DFT results

rev-vdW-DF2 predicts that the reaction AlH2(Cp)* → AlH2* + (Cp)* on Al/Ni-terminated NiAl(110) (remark: this method puts whole depositions too far uphill) has a reaction energy for separately adsorbed reactants and products of 0.24 eV.
ωB97M-V//r2SCAN+rVV10 gives the reaction C4H12NOSi* + H* → C4H13NOSi at a full inhibitor layer of bis(dimethylamino)dimethylsilane (bound by SiMe2(NMe2)2 + H* → SiC4H12N* + C2H7N; 2.1 per nm²) on amorphous SiO2 surface with an OH density of 4.1 nm⁻² (slab cell with a surface area of 1.45 nm²) (remark: r2SCAN+rVV10 missed its lab check on layers' densities and losses; one patch of a glass that a learned potential made; the slab has a lower form) an energy of reaction to the separated products of 2.58 eV.
optB88-vdW//rev-vdW-DF2 gives the reaction HCOOH* → HCOO* + H* on Mo(111) (remark: not checked against measurements) a reaction energy for separately adsorbed reactants and products of -1.10 eV.
rev-vdW-DF2 gives the reaction CH3CH2CH2* → CH3CHCH2* + H* on Si-terminated TaSi2(10-12) (remark: not checked against measurements) a reaction energy for separately adsorbed reactants and products of 0.28 eV.
rev-vdW-DF2 predicts that the reaction CCHCO* → CHC* + CO* on Ir(111) (remark: not checked against measurements) has a reaction energy for separately adsorbed reactants and products of -0.43 eV.
optB88-vdW//rev-vdW-DF2 predicts that the reaction Ru(acac)3* → Ru(acac)2* + acac* on Ru/Si-terminated CsCl-type RuSi(110) (acac: acetylacetonate) (remark: this method puts whole depositions too far uphill) has a reaction energy for separately adsorbed reactants and products of -1.39 eV.
optB88-vdW//r2SCAN+rVV10 gives the reaction N-H* + MoO2Cl2 → N-MoO2Cl* + HCl at a full inhibitor layer of dichlorodimethylsilane (bound by SiMe2Cl2 + H* → SiC2H6Cl* + HCl; 2.6 per nm²), less one molecule per cell, on NH2/NH-terminated amorphous Si3N4 (4.3 NH2/nm², 4.3 NH/nm²) (slab cell with a surface area of 1.16 nm²) (remark: not checked against measurements; its edge-sharing tetrahedra may be unusually reactive; one patch of a glass that a learned potential made; the slab has a lower form) an overall energy change of reaction from isolated reactants to isolated products of 0.14 eV.
RPBE//rev-vdW-DF2 gives H2O* decomposition to OH* and H* on the (10-15) face of ruthenium carrying 1.8 acetylacetonate groups per square nanometer (1.69 nm² cell, acac: acetylacetonate) (remark: not checked against measurements) a reaction energy for separately adsorbed reactants and products of -0.57 eV.
rev-vdW-DF2//r2SCAN+rVV10 gives the etch step *AlCl2 + HCl(g) → *AlCl2-Cl + H (on 1 O) (HCl splitting its H-Cl bond; once the site has reacted with 2 HCl) on bare (0001) surface of α-Al2O3 (A = 1.37 nm² per surface cell) (remark: not checked against measurements; other bonds change too) a reaction energy from the separated reactants to the product of -2.40 eV.
RPBE//rev-vdW-DF2 gives RhCl(CO)2* + Al* → AlCl* + Rh(CO)2* on RhAl(110) (mixed Al/Rh termination) (remark: this method puts whole depositions too far uphill) a reaction energy for separately adsorbed reactants and products of -1.91 eV.
HSE06-D3(BJ)//r2SCAN+rVV10 predicts that the reaction Si-H* + Hf(MeCp)2Me(OMe) → Si-Me* + HfH(MeCp)2(OMe) (Hf(MeCp)2Me(OMe) = methoxo(methyl)bis(methylcyclopentadienyl)hafnium) on H-passivated Si(100)-2×1 with each dimer atom bonded to one H (slab cell with a surface area of 1.18 nm²) (remark: not checked against measurements) has a ΔE, separated reactants → adsorbed products of -1.04 eV, an overall energy change of reaction from isolated reactants to isolated products of -0.32 eV and an energy required to desorb the gaseous product of 0.72 eV.
rev-vdW-DF2//r2SCAN+rVV10 gives the reaction NH2* + aniline → NHPh* + NH3 (surface group's replacement) on amorphous Si2N2O with 1.7 NH2, 3.4 OH and 3.4 NH per nm² (lateral cell size 1.18 nm²) (remark: not checked against measurements; its edge-sharing tetrahedra may be unusually reactive; one patch of a glass that a learned potential made) a ΔE from infinitely separated reactants to infinitely separated products of -0.20 eV, a pre-desorption reaction energy E_rxn (vs. separated reactants) of -0.59 eV and a volatile by-product desorption energy of 0.39 eV.
RPBE//rev-vdW-DF2 gives the decomposition of chemisorbed or physisorbed Ti(NH3)F2 to surface-bound Ti(NH2)F2 and H on N/Ti-terminated TiN(100) (remark: this method puts whole depositions too far uphill) a reaction energy for separately adsorbed reactants and products of 0.06 eV.
optB88-vdW//rev-vdW-DF2 predicts that the surface reaction CH3N(CH3)CH2CHN(CH3)CH3(ads) + O(ads) → CH3N(CH3)CHCHN(CH3)CH3(ads) + OH(ads) on Co(0001) (remark: not checked against measurements) has a reaction energy for separately adsorbed reactants and products of 0.11 eV.
r2SCAN+rVV10//rev-vdW-DF2 gives loss of hydrogen to the surface, cyclo[CH2CH2CHCHCH2CHCHCH]* → cyclo[CH2CHCHCHCH2CHCHCH]* + H*, on Al-terminated θ-CuAl2(001) (remark: not checked against measurements) a reaction energy for separately adsorbed reactants and products of 0.32 eV.
optB88-vdW//rev-vdW-DF2 predicts that the reaction CHCHCHCHCO* + O* → CCHCHCHCO* + OH* on Rh(111) (remark: not checked against measurements) has a reaction energy for separately adsorbed reactants and products of 0.34 eV.
ωB97M-V//r2SCAN+rVV10 predicts that the reaction H* + H* → H2(g) (recombinative desorption) at the two atoms of one dimer (Si-H and Ge-H) on H-covered Si0.75Ge0.25(001) 2×1 surface, epitaxially strained by −1.0% to match Si (lateral cell area of 2.36 nm²) (remark: not checked against measurements; one random arrangement of the alloy; other bonds change too; the surface rearranged as it relaxed) has a reaction energy ΔE_r to the isolated products of 1.96 eV, a reaction energy, final state = products on the surface before desorption of 1.87 eV and an energy of desorption of the gaseous product of 0.09 eV.
r2SCAN+rVV10//rev-vdW-DF2 predicts that the reaction Ta(N(CH3)2)(NH)* → Ta(N(CH3)2)* + NH* on N-terminated ε-TaN(10-11) (remark: this method puts whole depositions too far uphill) has a reaction energy for separately adsorbed reactants and products of 0.35 eV.
optB88-vdW//rev-vdW-DF2 gives hydrogen transfer from adsorbed SiHN(C(CH3)(NCH3))(CH3) to the Ni/Si-terminated NiSi(111) surface leaving adsorbed SiN(C(CH3)(NCH3))(CH3) (remark: not checked against measurements; the surface itself rearranges) a reaction energy for separately adsorbed reactants and products of -0.64 eV.
r2SCAN+rVV10//rev-vdW-DF2 gives the decomposition of chemisorbed or physisorbed CH3O to surface-bound HCHO and H on Al/Sc-terminated Al3Sc(111) (remark: not checked against measurements) a reaction energy for separately adsorbed reactants and products of 0.26 eV.
RPBE//rev-vdW-DF2 predicts that the surface reaction CH3C(CH)CH_ads → CH3CCH_ads + CH_ads over W(110) (remark: not checked against measurements) has a reaction energy for separately adsorbed reactants and products of -1.59 eV.
r2SCAN+rVV10//rev-vdW-DF2 gives CH3O_ads → HCHO_ads + H_ads on silicon-terminated tetragonal MoSi2(112) (remark: not checked against measurements) a reaction energy for separately adsorbed reactants and products of 0.31 eV.